[r2SCAN0] NaBGeO4 [I-4]: theoretical E_g (direct) = 7.981 eV
[B3PW91] rhombohedral ScInS₂ [R3m]: theoretical E_g (direct) = 2.405 eV
[DFT-PBEsol] Al5PAsSb3 [Imm2], at 1 GPa: theoretical E_g (direct) = 0.869 eV
[HSEsol] rhombohedral ordered Mg₀.₅Hg₀.₅O [R3̄m], at 16 gigapascals: theoretical E_g (direct) = 3.302 eV